{"formula": "Fe2CoNi(110) surface", "sg": "Pmmm, orthorhombic", "case": "5.9 Å film", "xc": "DFT (LDA)", "density of states within about 0.2 eV of the Fermi level [states/eV per atom]": 1.471, "spin polarisation near the Fermi level [%]": -14.07, "largest spin moment on one atom [μB]": 2.320}
{"formula": "MoSeTe", "sg": "R3m, rhombohedral", "case": "ultrathin sheet, 3 layers", "xc": "DFT (LDA)", "remark": "doubtful: the gap is so narrow that the bands may be crossed or inverted", "calculated band gap [eV]": 0.1}
{"formula": "FeGa2Te4", "sg": "P-42m, tetragonal", "case": "neutral vacancy on the Ga sublattice, 28-atom cell", "xc": "DFT-PBEsol", "remark": "not the ground state", "mean outward shift of the defect site's first shell of neighbours [Å]": -0.479, "largest shift of a host atom [Å]": 0.664}
{"formula": "TiNbC", "sg": "P3m1", "xc": "SevenNet-l3i5 (machine-learned potential)", "remark": "doubtful: the cell is unstable against strain in DFT", "shear modulus (Hill average) [GPa]": 69.39, "Young's modulus (Hill average) [GPa]": 177.0, "elastic constant C11 [GPa]": 245.5, "elastic constant C12 [GPa]": 62.08, "elastic constant C13 [GPa]": 77.63, "elastic constant C33 [GPa]": 257.9}
{"formula": "K4ZnP2(11-20) surface", "sg": "R-3m, rhombohedral", "case": "11.3 Å film", "xc": "DFT-r2SCAN", "electron affinity [eV]": 1.8}
{"formula": "scheelite-type silver(I) perrhenate(001) surface", "case": "8.5 Å film", "xc": "DFT-r2SCAN", "mean distance to the nearest neighbour [Å]": 1.874, "distance between the film's outermost nuclei [Å]": 7.820, "shortest distance between two atoms [Å]": 1.733}
{"formula": "yttrium platinum bismuth (YPtBi)", "sg": "F-43m, cubic", "case": "neutral native Bi interstitial, 24-atom cell, from the pure elements", "xc": "DFT-r2SCAN", "formation energy [eV]": 4.4}
{"formula": "ordered Sn0.5Ge2.5N4", "sg": "Pm, monoclinic", "xc": "DFT-r2SCAN", "calculated band gap [eV]": 2.0}
{"formula": "ordered NiGe0.5Si0.5", "sg": "Pmc2_1, orthorhombic", "xc": "PET-OMat-S (machine-learned potential)", "volume [Å³ per atom]": 13}
{"formula": "Y3Sc3FeSbP", "sg": "Pm, monoclinic", "xc": "DFT (LDA)", "density of states within about 0.4 eV of the Fermi level [states/eV per atom]": 0.983, "energy of mixing from Y3Sc3FeSb2 and Y3Sc3FeP2 in the Amm2 structure [meV/atom]": 7.836}
{"formula": "Hf6NiSb2", "sg": "P-62m, hexagonal", "xc": "DFT-PBE", "density of states within about 0.4 eV of the Fermi level [states/eV per atom]": 0.609}
{"formula": "lithium nitride hydride (Li4NH)", "sg": "I4_1/a, tetragonal", "case": "(110) facet, 8.5 Å film", "xc": "PET-MAD-S 1.6 (machine-learned potential)", "surface energy [J/m²]": 0.9}